Ag1 Hf2 N3 in R-3m, rhombohedral by PBEsol => lattice constant a 3.266 Å, cell length c 26.21 Å, density 10.43 g/cm^3, average nearest-neighbor distance 2.120 Å, min. internuclear distance 2.065 Å